DFT results

Sb4SeS [P-3m1], on the lattice of Bi4SeS by DFT-HSE06 -> calculated bandgap energy 0.00 eV
HgZn₂S₃ [No. 1] by r2SCAN+rVV10 -> heat of formation -0.63 eV/atom
SnTe [Pnma], +3.6% shear strain between [010] and [001] by r2SCAN+rVV10 -> E(ε) − E(0) 4.369 meV atom⁻¹, shear stress 1.203 GPa
Lu4NO3 [Pm-3m] by GAM -> density of states within about 0.2 eV of the Fermi energy 0.352 states/eV per atom, isotropic shear modulus μ (Hill approximation) 66.71 GPa, VRH Young's modulus 169.8 GPa, second-order elastic constant C11 229.6 GPa, second-order elastic constant C12 71.74 GPa, second-order elastic constant C44 59.61 GPa
Ga₄Sc₅ [No. 12], at the lattice parameters of Sc₅Pb₄ by DFT-r2SCAN -> average distance from each atom to its closest neighbor 2.885 Å, average distance from the Ga site to its 12 nearest neighbors 3.312 Å
AlW₆Mo [No. 166] by optB88-vdW -> density of states within about 0.2 eV of the Fermi energy 0.580 states/eV per atom
TiNb₃C₂N₂ [No. 156] by RPA@r2SCAN -> heat of formation -0.96 eV/atom
Co₅Pt₂Fe₇ [No. 123], external pressure of 12 GPa by DFT-r2SCAN -> total magnetic moment per atom 2.12 μB per atom
Ag₃LiC₄N₄S₄ [No. 1] by DFT-HSE06 -> calculated direct band gap 4.169 eV
Al₂Ga₂NAs₃ [No. 156] by B3PW91 -> calculated bandgap energy 0.44 eV
NiInF₃ [No. 221] by DFT-r2SCAN -> total magnetic moment per atom 0.00 μB per atom
hcp Cu [P63/mmc] by DFT-r2SCAN -> density of states within about 0.2 eV of the Fermi energy 0.309 states/eV per atom, mean Fermi velocity ⟨v_F⟩ 10.08 10⁵ m/s